DFT results

Task: estimate the scalar-relativistic r2SCAN result for a pair of neutral K and Rb atoms in vacuum (pair potential normalized to the Coulomb repulsion of the bare nuclei, lowest electronic state obtained) (remark: not checked against measurements).
Answer: screening function Φ(R = 0.25 Å) 0.191, screening function Φ(R = 0.3 Å) 0.150, screening function Φ(R = 0.35 Å) 0.121, screening function Φ(R = 0.4 Å) 0.0996, screening function Φ(R = 0.45 Å) 0.0796 and screening function Φ(R = 0.5 Å) 0.0643

Q: What does rev-vdW-DF2 give for CH3C(CH3)NC(CH3)(O)O* → CH3C(CH3)N* + CH3C(O)O* on Cu(111) (remark: this method missed its lab check)?
A: The activation energy from the adsorbed reactant is 0.24 eV.

Q: What does DD-RSH-CAM give for a Mg-on-Al substitution (Mg_Al) in alpha-aluminum oxide?
A: The distance between Mg and its nearest neighbor O in the +3 charge state is 1.81 Å, the off-centre displacement of the Mg atom at charge +3 is 0.62 Å, the distance between Mg and its nearest neighbor O in the +1 charge state is 1.86 Å, the off-centre displacement of the Mg atom at charge +1 is 0.24 Å, the distance between Mg and its nearest neighbor O in the 0 charge state is 1.89 Å and the off-centre displacement of the Mg atom at charge 0 is 0.17 Å.

Q: What does HSE06 give for a Mo interstitial defect (Mo_i) in ordered Ga0.125Al0.875N (Cm) (ordered alloy, elemental reference states for all atomic chemical potentials) (remark: a lower state may be missing; the guest may have taken a host atom's site; an unsure finite-size correction; a hybrid suits this metal reservoir poorly; not checked against measurements)?
A: The defect formation energy of the +5 charge state for E_F at the valence band edge is 0.24 eV.

Task: estimate the LAK with a full core hole on r2SCAN geometries result for the mean spectrum of 32 random O atoms in a-InGaZnO4 (low density, 5.53 g/cc) (non-defective, convolved with a 1 eV broadening function, energies calibrated using the peak observed for ZnO) (remark: such values missed their lab check; a learned potential made the glass).
Answer: O K-edge absorption onset at a cross section of 0.25 Mb 531.83 eV, O K-edge absorption centroid position in the 528–548 eV window 538.48 eV and O K-edge NEXAFS peak energy (sole peak) 534.0 eV

Task: estimate the ωB97M-V/SMD//B3LYP-D4 result for the third intermediate in the aqueous cleavage of the Si-O bond of SiF3-OSi(OH)F2 (a cluster model of SiO2) by OH⁻ (3 further explicit waters, etchant at 1 mol/L, associative path; at this point: adduct).
Answer: Wiberg bond index (WBI) for the Si-O bond to the departing group 0.53, IAO partial charge of the central Si 1.95 e and leaving-oxygen IAO charge -1.04 e

Task: estimate the ωB97M-V//r2SCAN+rVV10 with a CCSD(T) cluster correction result for the etch step (*O)3SiF + H2O(g) → (*O)2SiF(OH) + *OH (H2O breaking the Si-O back bond) on OH-covered amorphous SiO2 (4.1 nm⁻²) (reactant-state bonds at one Si centre: r(Si–F) = 1.58 Å, r(Si–O) = 1.60/1.61/1.64 Å, cell area = 1.45 nm²) (remark: not checked against measurements; one patch of a glass that a learned potential made; one site of one small amorphous model; the reference surface relaxed to a lower form; the surface is metastable, as it has a lower form).
Answer: E_ads of the reactant prior to reaction (more negative = stronger binding) -0.61 eV and E(product) − E(separated reactants) -1.26 eV

Q: What does r2SCAN give for heavily B-doped 4H-SiC (P6_3mc) with 2.08% substitution on the Si sublattice (1.0×10²¹ cm⁻³) (periodic array of neutral dopants, site beside 4 C (hexagonal), at the undoped r2SCAN lattice, site symmetry 3m) (remark: not checked against measurements; another form is close in energy, and other methods may prefer it)?
A: The avg. NN bond length at the B atom is 1.768 Å, the shortest nearest-neighbour bond length at the boron atom is 1.765 Å, the longest bond distance from B to its first coordination shell is 1.777 Å, the B off-centering distance is 0.00 Å, the mean nearest-neighbour distance at the substitution site in the pristine host is 1.888 Å and the average relative lattice constant change expected on relaxing the supercell is -0.211 %.

Q: What does HSE06 ΔSCF on r2SCAN geometries give for an O atom (neighbours Ga at 1.87 Å (which has 4 O), Ga at 1.88 Å (4 O), Ga at 1.92 Å (4 O); 3.11 Å from the defect) at an O vacancy holding one H (charge +1; as H on metal; the missing O was bonded to 3 Ga; nearest metals Ga at 1.9 Å, Ga at 2.2 Å, Ga at 2.3 Å, Ga at 3.3 Å and Ga at 3.7 Å) in am-Ga2O3 (remark: not checked against measurements; a learned potential made the glass; without the cell's charged background, about 0.2 eV higher per unit of positive charge)?
A: The core-electron binding energy shift ΔCEBE of O 1s from the O mean in the defect-free film is 0.79 eV.

Q: What does LDA give for antipolar o-Hf0.5Zr0.5O2 (Pbca) with Ce substituted at 6.25% of the cation sites (coherent with the (001) plane of the polar phase at -1% biaxial strain, in its own most stable orientation, one SQS supercell (Hf15Zr15Ce2O64)) (remark: not checked against measurements)?
A: The smallest pseudocubic lattice constant is 4.974 Å, the intermediate pseudo-cubic cell parameter is 5.071 Å and the longest pseudocubic lattice parameter is 5.163 Å.

Task: estimate the LAK + Boltzmann transport with a constant relaxation time result for YB4 (P4/mbm) (r2SCAN structure) (remark: the same calculation in r2SCAN missed its lab check on Hall coefficients for a constant mean free path; so anisotropic that a polycrystal's value can lie far from the mean).
Answer: ordinary R_H (B ∥ a, B → 0, 295 K) -3.49 ×10⁻¹⁰ m³/C, ordinary weak-field Hall coefficient at 295 K with the field along the c axis (negative for electron-like carriers) -20.7 ×10⁻¹⁰ m³/C and 295 K ordinary Hall coeff. (low field, avg. over directions, − for electrons, + for holes) -9.22 ×10⁻¹⁰ m³/C

Task: estimate the ωB97M-V//ωB97X-D3(BJ) result for gaseous NiI (name: nickel monoiodide) (remark: not checked against measurements; the double hybrid and the other functionals disagree; includes a large, rough spin-orbit shift; a ground state's spin is unsure).
Answer: IE_ad 8.59 eV

Q: What does PBE0-D3(BJ)//ωB97X-D3(BJ) give for the gas-phase dissociative electron attachment e⁻ + Ir(CO)(CNMe) → Ir(CO) + CNMe⁻ (as loosely held pieces) (CNMe: methyl isocyanide) (remark: not checked against measurements)?
A: The thermochemical threshold at 0 K is 2.78 eV.

Task: estimate the r2SCAN + T-matrix and Boltzmann transport result for a Mg-on-B substitution (Mg_B) in c-boron phosphide ([defect] = 1×10²⁰ cm⁻³, q = -1, ignoring scattering from mobile carriers) (remark: this method missed its lab check on dopants that give free carriers).
Answer: average defect scattering rate of 1.5 THz phonons from mass contrast alone 0.0066 ns⁻¹, average defect scattering rate of 2 THz phonons from mass contrast alone 0.022 ns⁻¹, average defect scattering rate of 3 THz phonons from mass contrast alone 0.12 ns⁻¹, average defect scattering rate of 4 THz phonons from mass contrast alone 0.45 ns⁻¹, average defect scattering rate of 6 THz phonons from mass contrast alone 4.4 ns⁻¹ and average defect scattering rate of 8 THz phonons from mass contrast alone 17 ns⁻¹

Q: What does RPBE//rev-vdW-DF2 give for Si-terminated hexagonal MoSi2(10-11) with adsorbed I2 (remark: the same calculation in rev-vdW-DF2 missed its lab check; some starts fell apart, so it may be short-lived)?
A: The adsorption energy E_ads (negative = bound) is -0.34 eV and the E_form using HI gas and H2 gas as references is -0.27 eV.

Q: What does detailed balance with unit sticking on RPBE//rev-vdW-DF2 give for MoCl4 adsorbed on Mo(110) (remark: the same calculation in rev-vdW-DF2 missed its lab check on binding energies; some starts fell apart, so it may be short-lived)?
A: The log10(k_des/s⁻¹) at 200 °C is -19.2, the log10(k_des/s⁻¹) at 300 °C is -12.7 and the log10(k_des/s⁻¹) at 400 °C is -8.2.

Q: What does r2SCAN give for an In atom (neighbours O at 2.06, 2.12, 2.14 and 2.37 Å; nearest metal Zn at 2.80 Å; 1.93 Å from the defect) with the most spin in its sphere at an O vacancy holding one H (charge 0; as H on metal; the missing O was bonded to 2 Ga and 1 Zn; nearest metals In at 1.9 Å, Zn at 2.2 Å, Ga at 2.7 Å, In at 3.0 Å and Ga at 3.1 Å) in non-crystalline In–Ga–Zn oxide with [In]:[Ga]:[Zn] = 1:1:2 (remark: not checked against measurements; a learned potential made the glass; it may ionize in a larger cell; this method's Ga and In couplings were 30 to 70% too small in two measured radicals; the isotropic part lacks core polarization; this form is never the stable one in HSE06)?
A: The isotropic hyperfine interaction with the indium-115 nucleus is 4017 MHz, the smallest-magnitude principal value of the ¹¹⁵In hyperfine tensor is 3939 MHz, the ¹¹⁵In hyperfine coupling tensor principal component (intermediate in magnitude) is 3945 MHz and the ¹¹⁵In HFCC (largest-magnitude principal component) is 4168 MHz.

Task: estimate the ωB97X-D3(BJ) result for the gas-phase abstraction reaction of RuF5 with SiCl3 to give RuF4 and SiCl3F.
Answer: entropy of reaction at 298 K and 1 bar -5.9 J/(mol K) and zero-point energy difference (products minus reactants) 1.6 kJ mol⁻¹

Q: What does rev-vdW-DF2 with HSE06 band edges give for a Sr-on-Ti substitution (Sr_Ti) in rhombohedral BTO (each chemical potential set to the energy per atom of the pure element) (remark: not checked against measurements)?
A: The formation energy with the Fermi level at midgap is 4.77 eV and the energetically most favorable charge state, Fermi level halfway between VBM and CBM is -2 e.

Q: What does HSE06+rVV10 on r2SCAN+rVV10 geometries give for one Mo atom on free-standing pristine monolayer 1T-PtS2 (where it lands, in a periodic sheet of 48 atoms)?
A: The HOMO energy referenced to vacuum at the atom-bearing face is -5.32 eV and the lowest unoccupied eigenvalue aligned to the electrostatic vacuum potential on the atom's side is -4.47 eV.

Task: estimate the ωB97M-V//ωB97X-D3(BJ) result for V(SH)4⁻(g) → V(SH)3(g) + SH⁻(g) (remark: not checked against measurements; unsure, as CCSD(T) disagrees).
Answer: fragmentation energy at 0 K 3.32 eV

Task: estimate the RPBE//r2SCAN+rVV10 result for the reaction Ge2H6(g) → GeH3* + GeH3* (dissociative adsorption) at two bonded surface atoms (bare Si and bare Si) on otherwise H-covered Si(110) (1.25 nm² cell) (remark: r2SCAN+rVV10 missed its lab check on barriers; other bonds change too; the product isn't quite the equation's).
Answer: activation energy for the back reaction 0.81 eV

Task: estimate the HSE06 on r2SCAN geometries result for Si3Ge:Bi (P-4m2, 4.17% of Si sites, [Bi] = 1.5×10²¹ cm⁻³) (ordered alloy, periodic array of neutral dopants, site beside 2 Si and 2 Ge, at the undoped r2SCAN lattice, site symmetry mm2, no spin-orbit coupling) (remark: not checked against measurements; another form is close in energy, and other methods may prefer it).
Answer: zone-folding-corrected Fermi velocity ratio v_F(doped)/v_F(undoped band) 1, band-unfolding weight on the Fermi surface 86 %, fraction of the band's weight on bismuth at the Fermi surface 9.2 % and projected weight of the undoped band on the atom to be replaced, at the Fermi surface 3.0 %

Task: estimate the B2GP-PLYP-D3(BJ)//ωB97X-D3(BJ) result for the gas-phase ion-pair formation e⁻ + MnH(CO)2 → MnH(CO)⁻ + CO⁺ + e⁻ (remark: not checked against measurements; a ground state's spin is unsure; spin-contaminated).
Answer: thermochemical threshold at 0 K 14.13 eV